Simulation summary

Ag₂CdSiSe₂Te₂ (space group Fmm2) | PET-MAD-S 1.6 (machine-learned potential) (remark: without LO-TO splitting) | highest optical phonon frequency at Γ: 367 cm-1
Cd₂Sn₂P₃Sb (space group C2), +4.5% (010) biaxial strain | PET-OMat-S (machine-learned potential) (remark: without LO-TO splitting) | highest optical phonon frequency at Γ: 284 cm-1
Rb₂AuCuSe₂ (space group C2/m) | DFT-PBEsol (remark: without LO-TO splitting) | highest optical phonon frequency at Γ: 316 cm-1
HfZr₄Se₁₀ (space group P3̄m1), uniaxial strain ∥ [112̄0]: +1% | r²SCAN+rVV10 (remark: without LO-TO splitting) | highest optical phonon frequency at Γ: 264 cm-1
TiPtNi2 (space group Cmcm) | SevenNet-0 (machine-learned potential) (remark: without LO-TO splitting) | highest optical phonon frequency at Γ: 249 cm-1
Hf4RhIn (space group P4/mmm), -1.2% biaxial strain in the (001) plane | PET-OMAD-S (machine-learned potential) (remark: without LO-TO splitting) | highest optical phonon frequency at Γ: 156 cm-1
TiAsH (space group F4̄3m) | DFT-PBEsol (remark: without LO-TO splitting) | highest optical phonon frequency at Γ: 318 cm-1
TaPt₈ (space group I4/mmm) | EAM (force field) (remark: without LO-TO splitting) | highest optical phonon frequency at Γ: 145 cm-1
Na₂SrPbBr₆ (space group R3), keeping the Na₂SrPbCl₆ lattice | DFT-PBEsol (remark: without LO-TO splitting) | highest optical phonon frequency at Γ: 228 cm-1
Mg6GeO8 (space group Fm-3m), -3% biaxial strain in the (001) plane | DFT-PBEsol (remark: without LO-TO splitting) | highest optical phonon frequency at Γ: 617 cm-1
Pb₂GeSn (space group P3m1), -1.6% (0001) biaxial strain | DFT (r2SCAN) (remark: without LO-TO splitting) | highest optical phonon frequency at Γ: 183 cm-1
Ba2GaO3Cl (space group P4/nmm), on the lattice of Ba2InO3Cl | r²SCAN+D3(BJ) (remark: without LO-TO splitting) | highest optical phonon frequency at Γ: 636 cm-1